Calculated properties

- Ta2Nb2VC5 (R3m), +1.5% biaxial strain in the (0001) plane: r2SCAN (remark: doubtful) energy relative to the unstrained structure 8.246 meV per atom
- FeRhNi₆ (Fmmm): PBEsol D_calc 9.654 g/cc, nearest-neighbor distance averaged over all atoms 2.455 Å, lattice parameter along the a axis 4.987 Å, unit-cell parameter b 7.083 Å, length of lattice vector c 9.952 Å, mean distance between the iron site and the 12 closest atoms 2.500 Å
- Cr₃S₄ (R3̄): SevenNet-0 (machine-learned potential) bulk modulus 39 GPa
- ZrRh₆Au₂ (Immm): PET-MAD-S 1.6 (machine-learned potential) (remark: without LO-TO splitting) maximum zone-center phonon frequency (no LO-TO splitting) 230 1/cm
- SrAgAuSiTe₃Se (P1): PBEsol directionally averaged hole effective mass (harmonic mean) 0.316 mₑ
- InGaAl₃Sb₅ (R3m), R3m-ordered, unlike-pair fraction 21%: r2SCAN directionally averaged hole effective mass (harmonic mean) 0.162 mₑ, energy relative to the R3m ordering with 14% unlike pairs -0.568 meV per atom
- Mn3Co2Ni7 (Pmmm), -1.5% uniaxial strain along [100]: MEAM (force field) energy relative to the unstrained structure 1.073 meV per atom, uniaxial normal stress (compression negative) -2.006 GPa
- ordered TiCl₁.₅Br₁.₅ (Amm2): r2SCAN+D3(BJ) volume per atom 26 Å³/atom
- ordered MnAl₁.₅Ga₁.₅ (P2/m): LDA (remark: doubtful: it includes the strain energy of another functional's geometry) formation energy -0.1 eV atom⁻¹
- Pb2Ge3HgTe6 (C2/m), on the lattice of Pb2Sn3HgTe6: vdW-DF-cx density of states within about 0.4 eV of the Fermi energy 0.374 states/eV per atom
- PuOs₂Ge₂ (I4/mmm): MGGAC density of states within about 0.2 eV of the Fermi energy 0.649 states/eV per atom, spin polarisation in the vicinity of the Fermi level 1.29 %, maximum spin magnetic moment on a single atom 4.976 μB
- Mg3TaAu4 (P4/mmm), on the lattice of Mg3HfAu4: BLYP density of states within about 0.2 eV of the Fermi energy 0.496 states/eV per atom
- PF3 (Ama2): GW (G₀W₀@r2SCAN) computed VBM–CBM gap 10.3 eV
- BaNb₄O₆ (P4/mmm): WC density of states within about 0.4 eV of the Fermi energy 0.271 states/eV per atom
- Al4N2PSb (Amm2): PET-MAD-S 1.6 (machine-learned potential) (remark: doubtful: it relaxed to a cell whose proportions differ from the given one's by over 8%) volume per atom 16 Å³/atom
- CaTiGeO₅ (C2/c): rigid-ion Morse (force field) volume per atom 12 Å³/atom